Crystal & Case & Method & Remark & Result \\
\hline
gas-phase reaction AlCl(NMe2)2 → Al(NMe2)2 + Cl & - & a collision-limit estimate on CCSD(T)//PBE0-D3(BJ) & not checked against measurements & log10 of an upper bound on the high-pressure rate constant in s⁻¹ at 200 °C -38.7; log10 of an upper bound on the high-pressure rate constant in s⁻¹ at 300 °C -28.9; log10 of an upper bound on the high-pressure rate constant in s⁻¹ at 400 °C -22.1 \\
low-density non-crystalline InGaZnO$_4$ (mass density 5.53 g/cm³) & Ga atom (bonded to 4 O; 3.43 Å from the defect) at an O vacancy holding one H (charge +1; as H on metal; the missing O was bonded to 4 In; nearest metals In at 2.2 Å, In at 2.3 Å, In at 2.5 Å, In at 2.5 Å and Ga at 3.5 Å) & HSE06 on r2SCAN geometries & such values missed their lab check; a learned potential made the glass; the sign means little, as η is near 1 & ⁷¹Ga quadrupolar coupling constant C_Q 12.8 MHz \\
solid Si12H12O18 (SMILES O1[SiH]2O[SiH]3O[SiH]4O[SiH]1O[SiH]1O[SiH](O2)O[SiH]2O[SiH]5O[SiH](O[SiH](O2)O3)O[SiH](O[SiH](O5)O1)O4) & crystalline molecular solid, Pbca phase, Z = 8 per primitive cell & PBE0-D4//rev-vdW-DF2 & the same calculation in rev-vdW-DF2 missed its lab check on differences between like compounds & sublimation energy excluding zero-point and thermal contributions 171.4 kJ mol⁻¹; latent heat of sublimation at 298 K, estimated by subtracting 2RT from the static energy 166.5 kJ mol⁻¹; ΔE$_{disp}$ (D4 part of the static sublimation energy) 200.7 kJ mol⁻¹ \\
Ta_Ti at the 180° domain wall parallel to (100) in the tetragonal phase of PbTiO$_3$ & biaxially clamped to SrTiO$_3$ along a and b, defect charge state +1, located at (0.5, 0.5, 0.5) of the paraelectric parent cell, periodic wall area 65 Å² per defect, wall moved without bending & PBEsol on r2SCAN+rVV10 geometries & not checked against measurements; uncorrected for its images' field, which can attract the wall & activation energy for the domain wall to step through the defect (easier direction) 0.268 eV; domain-wall step barrier through the defect, harder direction 0.269 eV; overall barrier to wall passage through the defect, lower-barrier direction 0.356 eV; highest overall energy barrier for domain-wall motion past the defect in the harder direction 0.357 eV \\